Computed values

BaV₂As₂O₁₁ in R3̄m
functional: hybrid DFT (HSE06)
remark: without LO-TO splitting
highest zone-center phonon frequency: 1023 cm-1

LaIrGe in P63/mmc
functional: MACE-MPA-0 (machine-learned potential)
remark: without LO-TO splitting
highest zone-center phonon frequency: 208 cm-1

InPdAu6 in I4/mmm
functional: WC
theoretical band gap: 0.00 eV

ZrTaGe2Si2 in C2/m
functional: PET-OMAD-S (machine-learned potential)
remark: without LO-TO splitting
highest zone-center phonon frequency: 282 cm-1

Ca₄GeTe₅ in I4/mmm
functional: PET-OMAD-S (machine-learned potential)
volume: 30.2 Å³/atom

L10 iron platinum in P4/mmm, ε = +3% along [100], all other strain components zero
functional: DFT (r2SCAN)
mean distance to the nearest neighbour: 2.707 Å
shortest distance from Fe to its first shell of neighbours: 2.707 Å
longest distance from Fe to its first shell of neighbours: 2.812 Å

LaGa₃Al₂ in P3̄m1
functional: WC
density of states within about 0.2 eV of the Fermi level: 0.296 states/eV per atom

Rb₂SeCl₄Br₂ in I4/mmm
functional: PBEsol+D3(BJ)-ATM
volume: 27.2 Å³/atom